Crystal	Symmetry	Case	Method	Calculated Eg [eV]	expt.
Rb5NaSe3	P-62m	-	DFT (PBEsol)	1.04	-
rock salt HfC	-	-	WC+SOC	0.00	-
ordered MoSi0.5Ge1.5	Pm	15 GPa	DFT (PBEsol)	0.00	-
ordered Ga0.75Al0.25N	P3m1	-	HSE06@PBE	3.84	Ga0.75Al0.25N (alloy): optical gap = 4.2 eV (film, nanostructure, 10 K, approximate absorption edge, waveguide layer in GaN quantum dot heterostructure, photoluminescence excitation)
Pb3HfZr2O9	P3m1	-	HSE06@PBE	4.10	-
ordered Sn0.5Ge0.5InO3	R3	-	MS2	1.40	-
zinc blende InP	-	-	GW (G0W0 from PBE)	0.92	band gap = 1.3 eV (sphalerite)
Sn2GeMgO4	-	two-dimensional (2D) nanosheet	HSE06@PBE	3.32	-